DFT results

1. wurtzite GaN in P63mc, B on Ga's site next to interstitial Li, charge +1, Cs symmetry, local vibrational mode: the 7th highest of 9, in a phonon gap: DFT-r2SCAN polar angle θ of the displacement relative to c (defect B) 88 deg